DFT results

Q: What does r2SCAN give for the (1 1 1) Y₂B₃C₂ surface (Cmmm, #65) (terminated by B over YC)?
A: The surface energy is 1.31 J m-2.

Q: What does r2SCAN give for the (1 1 0) B2 YAu surface (Pm3̄m, #221) (terminated by YAu over YAu)?
A: The surface energy is 1.07 J m-2.

Task: estimate the r2SCAN result for the (01-15) surface of delafossite CuGaO2 (R-3m) (ending in half a plane of Cu over O).
Answer: surface energy 1.29 J m-2

Q: What does r2SCAN give for the (1 0 1) Y₄GeS₃ surface (I4/mmm, #139) (terminated by half a layer of YS over YS and YGe)?
A: The surface energy is 1.06 J m-2.